Calculated properties

Crystal & Symmetry & System & Functional & Remark & Substitution energy E$_{sub}$ [eV] \\
\hline
Ag$_2$Cu$_3$Al$_8$ & Cmmm, no. 65 & In$_{\mathrm{Ag}}$, substitution level 1/4 & HSE06 hybrid DFT & - & 1.2 \\
LaYBiTe & R3m, no. 160 & Br$_{\mathrm{Te}}$, substitution level 1/7 & DFT-LDA & - & 0.3 \\
W$_2$Mo$_2$S$_7$Te & Pm, no. 6 & I$_{\mathrm{Te}}$, substitution level 1/4 & optB88-vdW & doubtful: it includes the strain energy of another functional's geometry & 0.8 \\
Hg3Se2Te & Cc & Cl substituting for Te, 1 in 6 & SG4 & doubtful: it includes the strain energy of another functional's geometry & -0.2 \\
ScCu4Al & F-43m & Sn substituting for Al, 1 in 4 & GGA-PBEsol & - & 0.1 \\
Co$_3$Zn$_2$Ge$_2$ & R-3m, no. 166 & Rh$_{\mathrm{Co}}$ (11-fold site), substitution level 1/12 & HSE06 hybrid DFT & - & -1.5 \\
B2 PdAl & - & Bi$_{\mathrm{Pd}}$, substitution level 1/16 & r2SCAN meta-GGA & doubtful & 4.4 \\
Ba$_2$PtZn$_2$ & C2/m, no. 12 & Pd$_{\mathrm{Pt}}$, substitution level 1/6 & HSE06 hybrid DFT & - & 0.4 \\
Pd$_5$HgP & P4/mmm, no. 123 & Au$_{\mathrm{Hg}}$, substitution level 1/4 & optB88-vdW & doubtful: it includes the strain energy of another functional's geometry & 0.4 \\
V$_2$MoSi & P4$_2$/mmc, no. 131 & Cr$_{\mathrm{V}}$, substitution level 1/16 & GGA-PBEsol & - & 0.2 \\
Zr$_7$As$_4$ & P-1, no. 2 & Bi$_{\mathrm{As}}$ (site 4 of 4), substitution level 1/16 & MACE-MPA-0 (machine-learned potential) & - & 2.2 \\
SrIrZn$_2$ & P6$_3$/mmc, no. 194 & Al$_{\mathrm{Zn}}$, substitution level 1/16 & r2SCAN meta-GGA & - & -0.8 \\
Lu$_3$Au$_3$Sb$_4$ & I-43d, no. 220 & P$_{\mathrm{Sb}}$, substitution level 1/16 & MACE-MPA-0 (machine-learned potential) & - & 0.3 \\
ordered CdSe$_{0.375}$Te$_{0.625}$ & Cm, no. 8 & Zn$_{\mathrm{Cd}}$ (site 5 of 5), substitution level 1/16 & PET-OMat-S (machine-learned potential) & - & 0.0 \\
SrScAg$_2$ & P4/mmm, no. 123 & Mg$_{\mathrm{Ag}}$, substitution level 1/16 & GGA-PBEsol & - & 0.6 \\
Ta$_2$Nb$_{10}$Sn$_3$As & Pmmm, no. 47 & Pb$_{\mathrm{Sn}}$ (next to 10 Nb and 2 Ta), substitution level 1/6 & PET-MAD-S 1.6 (machine-learned potential) & - & 1.0 \\
ordered In$_{0.8}$Ga$_{0.2}$N & R3m, no. 160 & Sb$_{\mathrm{N}}$ (site 5 of 5), substitution level 1/15 & r2SCAN+D3(BJ)-ATM & - & 3.9 \\
Zr$_2$Si (dizirconium silicide) & I4/mcm, no. 140 & Pb$_{\mathrm{Si}}$, substitution level 1/8 & MACE-MPA-0 (machine-learned potential) & - & 2.5 \\
V$_2$Pt$_9$Ag & P4/mmm, no. 123 & Ir$_{\mathrm{Pt}}$ (site 1 of 4), substitution level 1/18 & r2SCAN+rVV10 & - & 0.8 \\
BaSr3Zn2 & P4mm & Zr substituting for Sr (13-fold site), 1 in 12 & GGA-PBEsol & - & 1.2 \\
orpiment (diarsenic trisulfide) & P2$_1$/c, no. 14 & Cd$_{\mathrm{As}}$ (site 2 of 2), substitution level 1/16 & rVV10 & - & 0.7 \\
RuAsO$_4$ & I4$_1$md, no. 109 & S$_{\mathrm{O}}$ (next to 2 As and 1 Ru), substitution level 1/16 & r2SCAN+D3(BJ)-ATM & doubtful: the cell isn't fully relaxed & 3.1 \\
CuInTe2 & I-42d & Al substituting for In, 1 in 8 & DFT-LDA & doubtful: it includes the strain energy of another functional's geometry & -0.4 \\
antiferrodistortive strontium titanium oxide & - & W$_{\mathrm{Ti}}$, substitution level 1/8 & GGA-PBEsol & - & 3.3 \\